{"compound": "Cs2BiTe3", "space_group": "Cmcm", "method": "r2SCAN+rVV10", "mean Bader basin volume (Cs) [Å³]": 42.1, "mean Bader basin volume (Bi) [Å³]": 31.2, "mean Bader basin volume (Te) [Å³]": 52.1}